Calculated properties

| compound | symmetry | case | functional | remark | bulk modulus [GPa] | measured |
|---|---|---|---|---|---|---|
| Sc3Ag2In | P4/mmm | lattice fixed to that of Sc3Zn2In | PET-OMat-S (machine-learned potential) | - | 93 | - |
| LaMnCuP2 | F222 | - | MACE-MPA-0 (machine-learned potential) | - | 81 | - |
| Lu2MoO6 | I-42m | - | HSE06 | - | 138 | - |
| VCu6In | P4/mmm | - | PBEsol | not the ground state | 145 | - |
| K2TeI6 | R-3 | - | rVV10 | - | 16 | - |
| AlB2 (aluminum diboride) | P6/mmm | - | WC | - | 192 | bulk modulus = 170 GPa |
| ScAgTeSe | P2/m | - | PET-MAD-S 1.6 (machine-learned potential) | - | 55 | - |
| CuHgAlTe3 | Cm | - | MACE-MPA-0 (machine-learned potential) | - | 43 | - |
| Ni9Cd3CN2 | P-3m1 | - | SevenNet-0 (machine-learned potential) | - | 192 | - |
| Hf2OsIn | P4/mmm | on the lattice of Hf2FeIn | PBEsol | - | 178 | - |
| BaMoV2O8 | P-3m1 | - | CHGNet 0.3.0 (machine-learned potential) | - | 44 | - |
| V5MoC4 | P4/m | - | SevenNet-l3i5 (machine-learned potential) | - | 226 | - |